At the vdW-DF2 level, adsorbed NH₂ on bare Ru(10-10) (not dissociated, surface concentration 1.09E14 cm-2) (remark: the same calculation in r2SCAN+rVV10 missed its lab check) shows an Ead (negative values indicate attraction to the surface) of -3.07 eV.
At the RPBE-D3//r2SCAN+rVV10 level, CoCp2 adsorbed on chlorinated monoclinic HfO2(-111), with 2.3 terminal Cl and 6.9 bridging Cl per nm² (coverage 0.76 per nm², intact) (remark: not checked against measurements; the gap nearly closes, so it's sensitive to the cell and method) shows an Ead (negative values indicate attraction to the surface) of -0.80 eV.
According to rev-vdW-DF2, H2O2 adsorbed on Mo(110) precovered with 8.9 Cl per nm² (1.12 nm² cell) (remark: this method missed its lab check on clean surfaces; an adsorbed state may be short-lived; only a state on top of the layer, and a chemisorbed one may have been missed) has an adsorption energy, with more negative values meaning stronger binding of -0.20 eV.
At the r2SCAN+rVV10//rev-vdW-DF2 level, O₃ adsorbed on Rh(211) with an O precoverage of 7.5 nm⁻² (in-plane cell area 1.07 nm²) (remark: the same calculation in rev-vdW-DF2 missed its lab check on clean surfaces; a stray imaginary mode, so a lower structure may lie near; an adsorbed state may be short-lived; it may split as it lands; the slab's lower magnetic state isn't used) shows an adsorption energy, with more negative values meaning stronger binding of -2.42 eV and a ΔΔE_ads vs. clean surface (positive = weaker binding) of 0.96 eV.